Within r²SCAN+rVV10//rev-vdW-DF2, the reaction SiH2I2* → SiHI2* + H* on Si-terminated PtSi(011) (axes b < a < c) precovered with 5.1 F per nm² (1.58 nm² cell) (remark: the same calculation in rev-vdW-DF2 missed its lab check on clean surfaces' barriers) is found to have a reverse activation barrier from the separately adsorbed products of 0.56 eV.
Within RPBE//rev-vdW-DF2, the SiH3CH3* → CH3* + SiH3* step on a mixed Co/Si-terminated CoSi(100) slab carrying 8.5 co-adsorbed Cl per nm² (supercell area of 1.17 nm²) (remark: the surface itself rearranges; the saddle has no imaginary mode on a rigid slab; the layer rearranges into a higher form than its reference, and a lower one may exist) is found to have a reverse activation barrier from the separately adsorbed products of 1.39 eV.
Within RPBE//rev-vdW-DF2, CH3OH* → CH3O* + H* on Mo(110) precovered with 6.2 I/nm² (supercell area of 1.12 nm²) is found to have a reverse activation barrier from the separately adsorbed products of 1.59 eV and an energy of the transition state less that on the clean surface, both relative to the gas of 0.73 eV.
Within optB88-vdW//rev-vdW-DF2, Ir(PF3)* → Ir* + PF3* on the Si-terminated IrSi(011) surface (b < a < c setting) with 16.5 Si nm⁻² preadsorbed (supercell area of 1.57 nm²) (remark: the same calculation in rev-vdW-DF2 missed its lab check on clean surfaces' barriers; the surface itself rearranges; only an estimate, as no saddle converged) is found to have a reverse activation barrier from the separately adsorbed products of 0.58 eV.
the reaction Si3H8* → SiH3SiH2SiH2* + H* on Ni-terminated δ-Ni2Si(100) (axes b < a < c) precovered with 5.7 Cl per nm² (1.05 nm² cell) was studied in optB88-vdW//rev-vdW-DF2 (remark: the same calculation in rev-vdW-DF2 missed its lab check on clean surfaces' barriers; an adsorbate has partly split), where its reverse activation barrier from the separately adsorbed products equals 0.78 eV.
the reaction W(CH3)* → W* + CH3* on Si-terminated tetragonal WSi2(112) precovered with 4.8 CH per nm² (supercell area of 1.24 nm²) was studied in optB88-vdW//rev-vdW-DF2 (remark: the same calculation in rev-vdW-DF2 missed its lab check on clean surfaces' barriers; the layer rearranges into a higher form than its reference, and a lower one may exist; the surface itself rearranges; only an estimate, as no saddle converged), where its reverse activation barrier from the separately adsorbed products equals 1.44 eV.
the surface reaction SiH4* + I* ⟶ SiH3* + HI* over Si-terminated Mo3Si(110) with 5.9 nm⁻² of preadsorbed I (supercell area of 1.35 nm²) was studied in r²SCAN+rVV10//rev-vdW-DF2 (remark: the same calculation in rev-vdW-DF2 missed its lab check on clean surfaces' barriers; an adsorbed state may be short-lived), where its reverse activation barrier from the separately adsorbed products equals 0.85 eV.
Within RPBE//rev-vdW-DF2, the elementary step SiH2I2* → SiH2I* + I* on the Si termination of NbSi2(10-12) at 6.5 nm⁻² Br precoverage (supercell area of 1.53 nm²) (remark: the surface itself rearranges; the layer rearranges into a higher form than its reference, and a lower one may exist; the barrier may be too low, as DFT didn't follow the whole path) is found to have a reverse activation barrier from the separately adsorbed products of 1.32 eV and an energy of the transition state relative to the gas-phase reactant of 2.82 eV.
Within r²SCAN+rVV10//rev-vdW-DF2, the reaction AlH(CH3)2* → Al(CH3)2* + H* on Al-terminated θ-CuAl2(001) precovered with 6.8 I per nm² (1.46 nm² cell) (remark: the same calculation in rev-vdW-DF2 missed its lab check on clean surfaces' barriers; the surface itself rearranges; the layer rearranges into a higher form than its reference, and a lower one may exist) is found to have a reverse activation barrier from the separately adsorbed products of 1.44 eV.
Within optB88-vdW//rev-vdW-DF2, dissociation of adsorbed SiH3CH3 into adsorbed CH3 and SiH3 on the Si-terminated (112) surface of tetragonal MoSi2 carrying 8.1 Cl atoms per nm² (supercell area of 1.24 nm²) (remark: the same calculation in rev-vdW-DF2 missed its lab check on clean surfaces' barriers; the surface itself rearranges; the layer rearranges into a higher form than its reference, and a lower one may exist; the layer has a lower arrangement that the search missed; may include a further rebuilding of the surface) is found to have a reverse activation barrier from the separately adsorbed products of 1.79 eV.
Within RPBE//rev-vdW-DF2, bond scission in Al(CH3)3* to give Al(CH3)2* and CH3* on Al-terminated RuAl(100) with a pre-existing F adlayer of 13.0 atoms per nm² (supercell area of 1.07 nm²) (remark: the surface itself rearranges; the layer rearranges into a higher form than its reference, and a lower one may exist; an earlier saddle may be higher) is found to have a reverse activation barrier from the separately adsorbed products of 1.01 eV.
the elementary step SiH3CH3* → SiH2CH3* + H* on the Si termination of TaSi2(10-12) at 7.9 nm⁻² Br precoverage (supercell area of 1.53 nm²) was studied in r²SCAN+rVV10//rev-vdW-DF2 (remark: the same calculation in rev-vdW-DF2 missed its lab check on clean surfaces' barriers; the surface itself rearranges; the layer rearranges into a higher form than its reference, and a lower one may exist; the layer has a lower arrangement that the search missed; may include a further rebuilding of the surface; only an estimate, as no saddle converged), where its reverse activation barrier from the separately adsorbed products equals 1.05 eV.
the decomposition of TaCl* to Ta* and Cl* on the (110) surface of Al3Ta, Al-terminated and precovered with 17.2 Al per nm² (supercell area of 1.4 nm²) was studied in r²SCAN+rVV10//rev-vdW-DF2 (remark: the same calculation in rev-vdW-DF2 missed its lab check on clean surfaces' barriers; the surface itself rearranges; an adsorbed state may be short-lived; a lower path, on which other bonds change too, may exist; the top lies below the separated reactants or products), where its reverse activation barrier from the separately adsorbed products equals -0.05 eV.